First-principles data

Task: estimate the DFT-HSE06 result for AuRhCu₂ intermetallic (space group P4/mmm, tetragonal) (remark: doubtful: it relaxed to a cell whose proportions differ from the given one's by over 8%).
Answer: density of states within about 0.2 eV of the Fermi level 0.482 states/eV per atom, mean Fermi velocity 5.464 10⁵ m/s, shear modulus (Hill average) 47.08 GPa, Young's modulus (Hill average) 129.2 GPa, elastic constant C11 268.8 GPa and elastic constant C12 75.74 GPa

Q: What does r2SCAN+SOC give for Al₃BN₂Sb₂ (space group P3m1, trigonal)?
A: The density of states within about 0.2 eV of the Fermi level is 0.169 states/eV per atom.

Q: What does optB88-vdW give for CoTeI (space group Pmmn, orthorhombic) (at a pressure of 2 GPa)?
A: The density of states within about 0.2 eV of the Fermi level is 0.491 states/eV per atom.

Q: What does r2SCAN+D3(BJ)-ATM give for Hf₃C₂P (space group P-3m1, trigonal)?
A: The density of states within about 0.2 eV of the Fermi level is 0.178 states/eV per atom.

Q: What does optB86b-vdW give for the tantalum sulfide TaS₂ (space group R-3m, rhombohedral) (+6.75% shear deformation between [11-20] and [1-100])?
A: The density of states within about 0.2 eV of the Fermi level is 0.504 states/eV per atom, the mean Fermi velocity is 5.344 10⁵ m/s, the energy relative to the unstrained cell is 17.72 meV/atom and the shear stress is 4.292 GPa.

Q: What does DFT-HSE06 give for NbFePt2 (space group P4/mmm)?
A: The density of states within about 0.2 eV of the Fermi level is 0.537 states/eV per atom, the spin polarisation near the Fermi level is 17.99 % and the largest spin moment on one atom is 3.283 μB.

Q: What does DFT-PBEsol give for L12 ZnPt₃ (remark: doubtful)?
A: The density of states within about 0.2 eV of the Fermi level is 0.895 states/eV per atom and the mean Fermi velocity is 4.086 10⁵ m/s.

Task: estimate the DFT (LDA) result for FePdPt₂ intermetallic (space group P4/mmm, tetragonal) (+1.5% [110] uniaxial strain).
Answer: density of states within about 0.2 eV of the Fermi level 1.208 states/eV per atom, mean Fermi velocity 2.579 10⁵ m/s and largest spin moment on one atom 3.080 μB